First-principles data

When the adsorbed product of the step O-H* + Si(nPr)Cl3 → O-SiCl3* + C3H8 on a-SiO₂ (4.1 OH/nm²) (adsorbed at a surface density of 0.69 × 10¹⁴ per cm²) is calculated with r2SCAN on r2SCAN+rVV10 geometries (remark: one small patch, and a learned potential made the glass; the surface is metastable, as it has a lower form; the product may have lower forms), the change in the vacuum energy level from the adsorbate-free to the adsorbate-covered surface is 0.22 eV.